PET-OMat-S+D3(BJ) (machine-learned potential) gives layered hexagonal MoMgN2 (+0.8% uniaxial strain along [11-20]) a strain energy per atom of 0.908 meV atom⁻¹ and a uniaxial tensile stress (negative in compression) of 3.974 GPa.
DFT-PBEsol predicts that La2Br4ICl (space group Amm2) has a calculated band-gap energy of 2.4 eV.
revTPSS gives CoScC2 (space group Amm2) a density of states N(E) averaged over approximately E_F ± 0.2 eV of 0.386 states/eV per atom and an average Fermi velocity of 2.815 10⁵ m/s.
MACE-MPA-0 (machine-learned potential) gives CuY3S6 (space group P-1) a ΔH_f of -1.5 eV per atom.